Computed values

Formula; System; Functional; Remark; Result
the reaction PtO* → Pt* + O* on Pt(111); -; r2SCAN+rVV10//rev-vdW-DF2; this method puts whole depositions too far uphill; reaction energy (each species adsorbed separately) -0.26 eV
crystalline InGaZnO₄ (R3m) at a substitutional Ge doping level of 1.4×10²¹/cm³ (Zn-site fraction 11.1%); crystal with separate Ga and Zn layers, neutral dopants in a periodic supercell, undoped r2SCAN lattice parameters, without SOC; r²SCAN; not checked against measurements; dopant scattering potential for electrons (rms matrix element times cell volume, between states 0.73 Å⁻¹ apart and 1.51 eV from the band edge) 62 eV Å³